First-principles data

MgLaRu [P-62m]; MACE-MPA-0 (machine-learned potential); shear modulus (Hill average) 17.78 GPa; Young's modulus (Hill average) 49.37 GPa; elastic constant C11 86.11 GPa; elastic constant C12 69.05 GPa; elastic constant C13 62.33 GPa; elastic constant C33 103.4 GPa
V2CuGa [P21/m], (010) slab, 7.8 Å film; r²SCAN; density of states within about 0.2 eV of the Fermi level 0.678 states/eV per atom
Rb2VMnF6 [Fm-3m], neutral Rb vacancy defect (Va_Rb), 30-atom cell; PBEsol; net spin moment of the cell 7 μB; largest spin moment on one atom 4.080 μB
Zr4CoGa [P4/mcc], neutral Co vacancy, 24-atom cell; r²SCAN+rVV10; density of states within about 0.4 eV of the Fermi level 1.204 states/eV per atom